First-principles data

r2SCAN meta-GGA predicts that Ta2SrSi4O14 (P21) has a ΔHf of -3.12 eV per atom.
r²SCAN+rVV10 gives In4SbAs3 (P-43m) a ΔHf of -0.30 eV per atom.
r²SCAN+U gives TaCuO3 (C2/m) a ΔHf of -2.38 eV per atom.
r²SCAN+rVV10 predicts that AlZnSbTe (R3m) has a ΔHf of -0.38 eV per atom.